- free-standing rutile (P42/mnm) TiO2(101) slab with 6 cation layers, cell: 2×1, cell area: 50 Å², H2O uptake: 3 per face per cell: r2SCAN+rVV10 (remark: not checked against measurements; sensitive to the arrangement of H) ⟨d(OH–cation)⟩ for OH shared by 2 cations (higher-vacuum-level surface) 2.01 Å, mean net charge per OH from Bader analysis (bound to 2 cations, higher-vacuum-level face) -0.63 e, average bond distance d_avg on the higher-vacuum-level face for H2O coordinated by 1 cation 2.19 Å, average net Bader charge of H2O with 1 cation neighbor at the higher-vacuum-level surface 0.01 e
- slab model of the orthorhombic Pca21 ZrO2 (001) surface (free-standing, 6 cation layers), polar axis ∥ c, biaxial strain ε = +3%, 1 × (OH⁻ on the +P face, H⁺ on the −P face) added per 28 Å² surface cell: r2SCAN+rVV10 (remark: not checked against measurements) average M–(μ_2-OH) bond length at the P− surface 2.22 Å, average Bader charge qB of OH bridging 2 cations on the negatively polarised face -0.69 e
- a free-standing (111) film of 8 cation layers cut from polar orthorhombic (Pca21) HfO2, polar axis c, with 1 × (OH⁻ added on the positive face and H⁺ added on the negative face) per 45 Å² cell: r2SCAN+rVV10 (remark: not checked against measurements) average M–(μ_2-OH) bond length at the P− surface 2.19 Å, average Bader charge qB of OH bridging 2 cations on the negatively polarised face -0.70 e
- unsupported (001) thin film of β-phase (C2/m) Ga2O3 with a thickness of 6 cation layers, 2 NH3 adsorbed per side per 37 Å², (2×1) surface unit cell, indices of the 12.2 × 3.0 × 5.8 Å bulk cell: r2SCAN+rVV10 (remark: not checked against measurements; sensitive to the arrangement of H) mean length of the bonds from μ_2-OH to cations on the lower-vacuum-level face 1.95 Å, avg. Bader charge of 2-fold cation-coordinated OH on the slab face with lower E_vac -0.69 e